PET-OMAD-S (machine-learned potential) predicts that ordered Sc₀.₅In₀.₅N (space group R3m) has an E_form of -0.87 eV atom⁻¹.

MACE-MPA-0 (machine-learned potential) predicts that CuAl2-type Ta₂Ni has an E_form of -0.23 eV atom⁻¹.

LDA predicts that LiGa₂Sn (space group Fm-3m) (remark: doubtful: it includes the strain energy of another functional's geometry) has an E_form of -0.07 eV atom⁻¹.

PET-OMat-S (machine-learned potential) gives Zr₂TiC₃ (space group P-3m1) an E_form of -0.85 eV atom⁻¹.